Simulation summary

Calculations on Ca2LaYGa4SiGe3 (Cm) with r2SCAN yield a Si–neighbour distance averaged over the 3 closest atoms of 2.441 angstrom and a Ge–neighbour distance averaged over the 3 closest atoms of 2.493 angstrom.